{"compound": "CuCo5Se8", "space_group": "F-43m", "method": "r²SCAN", "average volume per atom [Å³/atom]": 17.7}
{"compound": "TlV4Se6S2", "space_group": "Cm", "system": "(11-2) surface", "method": "r²SCAN", "surface energy per unit area [J/m²]": 0.17}
{"compound": "NaNbTe2", "space_group": "P63/mmc", "system": "(0001) surface", "method": "r2SCAN+rVV10", "surface energy per unit area [J/m²]": 0.65}
{"compound": "HfTa2C3", "space_group": "P63mc", "method": "r²SCAN", "average volume per atom [Å³/atom]": 11.5}